First-principles data

| Compound | Case | Theory | Remark | E_sol(Sc), bixbyite Sc2O3 consumed, monoclinic ZrO2 released [eV per Sc] | Doping-induced change in the vacuum level difference (dopant-side surface minus opposite surface) [eV] |
|---|---|---|---|---|---|
| a free-standing (101) film of 6 cation layers cut from tetragonal (P42/nmc) ZrO2 | indexed on a 3.6 × 3.6 × 5.2 Å cell, bare, doped with 2 Sc for Zr and 1 O vacancy per 45 Å² cell, dopants in the outermost cation layer | PBEsol on r2SCAN+rVV10 geometries | not checked against measurements | -0.016 | -0.22 |